Computed values

Calculations on a (1 0 0)-oriented surface of CaRh2GaSi (I4mm) (6.2 Å film) with r²SCAN yield a work function of 4.04 eV.
Calculations on a tellurium dopant on a sulfur site (site 2 of 8) in MoVSn2S8 (P3m1) (1 in 32) with PBEsol+DMFT yield a largest lasting moment of a d shell in the paramagnet of 0.735 μB and a largest instantaneous moment of a d shell of 1.917 μB.
With r²SCAN, we obtain for an antimony dopant on a tellurium site (site 1 of 2) in Mg3Zn3Se4Te2 (P3m1) (1 in 6) a lattice constant a of 4.202 Å, a lattice constant c of 20.82 Å, a mean distance from the doped site to its 4 nearest neighbours of 2.642 Å and a change in volume per atom of -0.093 %.
With GGA-PBEsol, we obtain for BaSrSn4O6 (Amm2) a volume of 19.3 Å³ per atom.
Calculations on a neutral Sn-on-Bi antisite in Ba2SnBiO6 (Fm-3m) (40-atom cell) with LAK yield a density of states within about 0.4 eV of the Fermi level of 0.090 states/eV per atom.
Calculations on MnVP2O8F2 (P-1) with HISS yield a calculated widest gap near the Fermi level of 2.862 eV, a calculated gap between filled and empty levels of 2.862 eV and a largest spin moment on one atom of 3.515 μB.
With r2SCAN+D3(BJ), we obtain for D024 TiPt3 (P6_3/mmc) a density of states within about 0.4 eV of the Fermi level of 0.506 states/eV per atom.
With GGA-PBEsol, we obtain for a tantalum dopant on a niobium site (site 1 of 2) in HfNb3C4 (Cmmm) (1 in 12) a substitution energy of -0.17 eV.
With PBEsol+DMFT, we obtain for ZrMo2Ga4 (I4/mmm) a largest lasting moment of a d shell in the paramagnet of 0.125 μB, a largest instantaneous moment of a d shell of 1.747 μB and a mass enhancement of the quasiparticles of 1.098.
Calculations on K2MoCl4Br2 (C2/m) with HSE yield a formation energy of -1.47 eV per atom.
Calculations on Hg2AlIn7Sb8Te2 (Pm) with GGA-PBEsol yield a volume of 34.2 Å³ per atom.
With HSE, we obtain for a (010)-cut slab of AuSn4 (about 12 Å thick, with Sb for the outermost Sn) a calculated band gap of 0.00 eV.
Calculations on a neutral nitrogen vacancy in rock salt neptunium mononitride (32-atom cell) with HSE yield a net spin moment of the cell of 56.34 μB and a largest spin moment on one atom of 2.941 μB.
Calculations on a (0 0 1)-oriented surface of SrMgGe3 (Cmcm) (8.1 Å film) with DFT-LDA (remark: doubtful: it includes the strain energy of another functional's geometry) yield a surface energy of 0.83 J/m².
Calculations on the (010) surface of Mg6S5Se (C2/m) (16.6 Å film) with HSE yield an electron affinity of 2.96 eV.
With PBEsol+DMFT, we obtain for a (0 1 0)-oriented surface of Zr2FeSi2 (C2/m) (5.8 Å film) a largest lasting moment of a d shell in the paramagnet of 1.902 μB and a largest instantaneous moment of a d shell of 2.307 μB.
With HSE, we obtain for ZrCuGe (I4/mmm) a bulk modulus of 135 GPa.
Calculations on an antimony dopant on a germanium site (next to 4 Sn) in SnGe2 (I-4m2) (1 in 20) with optPBE-vdW (remark: doubtful: it includes the strain energy of another functional's geometry) yield a substitution energy of 0.27 eV.
With GGA-PBEsol, we obtain for a germanium dopant on an aluminum site in RuFeAl2 (Fm-3m) (1 in 16) a density of states within about 0.4 eV of the Fermi level of 0.992 states/eV per atom, a spin polarisation near the Fermi level of -53.02 %, a net spin moment of the cell of 8.481 μB and a largest spin moment on one atom of 1.284 μB.
Calculations on a neutral selenium vacancy (next to 2 Cd and 2 Zn) in Mg2CdZn2Se5 (I-4m2) (30-atom cell, from the pure elements) with HSE (remark: doubtful: it includes the strain energy of another functional's geometry) yield a formation energy of 3.05 eV.
With r²SCAN, we obtain for CuNi3Sn2Sb (Cm) a formation energy of -0.09 eV per atom.
With r²SCAN, we obtain for a (1 0 0)-oriented surface of BaMgPtGe2 (I-4m2) (4.4 Å film) (remark: doubtful) a density of states within about 0.2 eV of the Fermi level of 0.466 states/eV per atom.
With OFR2, we obtain for Bi2Se2Te (Immm) (remark: doubtful: it includes the strain energy of another functional's geometry) a formation energy of -0.27 eV per atom. Measurements on Bi2Se2Te (R-3m) find a formation enthalpy of -128 kJ/mol.
With GGA-PBEsol, we obtain for a neutral Zn vacancy (site 3 of 5) in CuZn15 (P-6m2) (48-atom cell) a density of states within about 0.4 eV of the Fermi level of 0.198 states/eV per atom.